Computed values

PdNi2CuIn6 in Pm by r2SCAN -> E$_{form}$ -0.25 eV/atom
Ba$_2$SrCu$_3$As$_3$ in R32, #155, R32 order with 58% unlike pairs by TM (remark: doubtful: it includes the strain energy of another functional's geometry) -> E$_{form}$ -0.75 eV/atom